{"compound": "VAl2Fe", "space_group": "Cmme, orthorhombic", "method": "RPA@PBEsol", "remark": "doubtful: it includes the strain energy of another functional's geometry", "energy relative to the ordered I4/mmm structure [meV per atom]": 17.36}
{"compound": "SnCd5SeTe5", "space_group": "Pm, monoclinic", "method": "r²SCAN", "V/N [Å3/atom]": 32}
{"compound": "cubic magnesium germanide", "system": "lattice parameters set to Mg2Si values", "method": "GGA-PBEsol", "compression modulus [GPa]": 56, "observed": "unstrained Mg2Ge (Fm-3m): bulk modulus 54.6 GPa (Voigt average from measured stiffnesses)"}
{"compound": "Cs2NaCrI6", "space_group": "P-3m1, trigonal", "method": "r²SCAN", "V/N [Å3/atom]": 43}